Computed values

Crystal	Space group	Theory	Remark	Total magnetic moment per atom [μB/atom]
FeS	I-4m2, #119	r2SCAN	the magnetic order is undecided	0.0